Calculated properties

1. ordered Zr0.25Ti0.75Si2 [No. 8], neutral point defect Zr_Ti (site 1 of 2), 24-atom cell: GGA-PBE density of states within about 0.4 eV of the Fermi energy 0.268 states/eV per atom
2. WP, (100) surface slab, about 9 Å thick, with Sb for the outermost P: GGA-PBE density of states within about 0.2 eV of the Fermi energy 0.621 states/eV per atom